DFT results

YInTaNbO8 in P2, no. 3
functional: GGA-PBEsol
harmonic average of the effective mass of holes over crystal directions: 1.844 m_0